crystal  case  theory  remark  segregation energy from interstitial solution in bulk niobium to the energetically most favourable site (negative if bound) [eV]
C solute at the Σ5(310)[001] STGB in bcc Nb  solute coverage of one atom per 0.86 nm²  r2SCAN  this method missed its lab check; the two sides sheared, so it depends on the coverage  -1.08